First-principles data

According to HSE06@PBE, phenacite-type germanium(IV) nitride has a calculated minimum direct band gap of 3.261 eV. According to TPSS, the (110) rock salt lithium chloride surface (Fm-3m) (14.3 Å thick film) has a calculated minimum direct band gap of 5.485 eV. Experimentally, bulk LiCl (rock salt, Fm-3m) has a band gap of 9.4 eV (mostly low-temperature values).